Computed values

With SevenNet-0 (machine-learned potential), we obtain for Sn2Ge7CSi2 (space group P1) a bulk modulus K of 53 GPa.